[Zr(O2)(OH)2(H2O)2](aq) + H2O2 ⇌ [Zr(O2)2(H2O)4](aq), ligand, in any protonation state: peroxide; ωB97M-V/SMD//B3LYP-D4 with 12 explicit outer waters (remark: not checked against measurements, and ωB97M-V/SMD's mean absolute error on binding constants is 1.8 log units); log10(Keq) at T = 25 °C 12.0; standard Gibbs free energy of reaction at 25 °C -68.4 kJ mol⁻¹
c-[C(CH(CH2)2)CHCC(CH3)(O)CHCH]* + O* → c-[C(CH(CH2)2)CCHC(CH3)(O)CCH]* + OH* on Ru(10-15); optB88-vdW//rev-vdW-DF2 (remark: the same calculation in rev-vdW-DF2 missed its lab check); E_act vs. separately adsorbed reactants 1.49 eV
amorphous mixed oxide of indium, gallium and zinc in the atomic proportions 1:1:2, Ga atom (bonded to 4 O; 3.82 Å from the defect) at interstitial H (charge +1; as a hydroxyl; nearest metals Zn at 2.3 Å, In at 2.5 Å, Zn at 2.6 Å, In at 2.7 Å and Zn at 3.2 Å); r²SCAN (remark: not checked against measurements; a learned potential made the glass; without the cell's charged background, about 0.2 eV higher per unit of positive charge; with the core hole its sign may differ); Ga 1s binding energy shift without final-state effects, relative to the Ga average in the defect-free film 0.07 eV; initial-state ΔBE(Ga 1s) vs. the same atom without the defect 0.03 eV
Ni on the Cu site at the (101)[010] symmetric tilt grain boundary in θ-CuAl2, 0.92 nm² per solute atom; GGA-PBEsol (remark: not checked against measurements; a lower structure of the clean boundary exists); effect of solute on work of separation, per solute atom, Rice-Wang (positive = cohesion-enhancing, negative = embrittling), ground-state solute site on either fracture surface 0.10 eV
the reaction SiH4* + Br* → SiH3* + HBr* on Si-terminated C54-TiSi2(111); harmonic transition-state theory on rev-vdW-DF2 (remark: this method missed its lab check on barriers; a pose with a barely broken bond is lower); common logarithm of the rate constant of the forward reaction in s⁻¹ per site, at 200 °C and unit coverages 1.6; common logarithm of the rate constant of the forward reaction in s⁻¹ per site, at 300 °C and unit coverages 3.1; common logarithm of the rate constant of the forward reaction in s⁻¹ per site, at 400 °C and unit coverages 4.2
free-standing (01-12)-cut membrane of corundum-structured Al2O3 (R-3c) comprising 8 cationic layers, reference cell for hkl: 4.8 × 4.8 × 13.0 Å, adsorbate loading per face: 1 HF per 24 Å²; r2SCAN on r2SCAN+rVV10 geometries (remark: not checked against measurements); E_surf (mean of both faces, relative to the crystal and free HF at 0 K) 0.49 J/m2; 0 K formation energy E_f relative to bulk corundum (R-3c) and HF(g) 94.0 meV per cation; mean HF uptake energy per molecule, relative to the adsorbate-free film (negative if downhill) -2.212 eV
Si(100)-(2×1), with one NH2 and one H on each dimer, and every NH2 on the same side of the row, surface Si atom (bonded to H and 2 Si, and to F of the adsorbate; 1.6 Å below the adsorbate-free surface's top heavy atom) beside reacted F2 (split into 2 × F (on Si)), coverage 0.85 per nm²; HSE06 ΔSCF on r2SCAN+rVV10 geometries (remark: other products may be lower); Si 2p3/2 XPS peak position on a binding-energy scale zeroed at the adsorbate-free surface's vacuum level and calibrated with one measured line 104.80 eV; EB(Si 2p3/2) − EB(substrate Si 2p3/2) 1.44 eV
CH3NCH* dissociation into CH3N* + CH* on the silicon-terminated (210) surface of HfSi (b < c < a setting); harmonic transition-state theory on rev-vdW-DF2 (remark: this method missed its lab check on barriers); log10 of the forward rate constant in s⁻¹ at 200 °C 3.5; log10 of the forward rate constant in s⁻¹ at 300 °C 5.2; log10 of the forward rate constant in s⁻¹ at 400 °C 6.5; log10(k_rev/s⁻¹) at 300 °C, per site at unit coverages -3.9